Computed values

MACE-MPA-0 (machine-learned potential) gives Hg4PbS3Te2 (space group I4/mmm) a lowest ω_opt(Γ) (< 0 if imaginary) of -60.88 1/cm. vdW-DF-cx gives NbTi2SSe5 (space group P3m1) (+1% biaxial strain in the (0001) plane) a calculated electronic band gap of 0.00 eV. PET-OMat-S (machine-learned potential) predicts that CrInPt2 (space group P4/mmm) has a B_0 of 143 GPa. r²SCAN gives NaNbS2 (space group P-6m2) (ε_biax = -3% in the (0001) plane, all other strains zero) a directionally averaged hole effective mass (harmonic mean) of 0.705 m0, a total energy per atom referenced to zero strain of 24.32 meV/atom and a mean in-plane normal stress in the tension-positive convention of -7.691 GPa. mBJ gives ordered Mg0.125Zn0.875O (space group Cm) a directionally averaged hole effective mass (harmonic mean) of 1.169 m0. GGA-PBEsol gives ordered AuIn0.5Ga0.5SeTe (space group C2) a mass density of 7.263 g/cc, an average nearest-neighbor distance ⟨d_NN⟩ of 2.573 angstrom, a lattice constant a of 8.654 angstrom, a b lattice parameter of 12.06 angstrom, a c lattice constant of 6.126 angstrom and a conventional-cell β of 134.8 deg. r²SCAN predicts that Ga2GeTe4 (space group I-4m2) has a volume per atom of 27.4 A^3/atom. r²SCAN predicts that BrCoLaNb2O7 (space group P4/mmm) (biaxial ε_∥ = -0.75%, (001) plane) has a density of states N(E) averaged over approximately E_F ± 0.4 eV of 0.238 states/eV per atom, a spin polarization P close to the Fermi level of -97.13 %, a largest on-site spin moment of 2.637 μ_B, a total energy per atom referenced to zero strain of 1.179 meV/atom and a mean in-plane normal stress in the tension-positive convention of -1.591 GPa.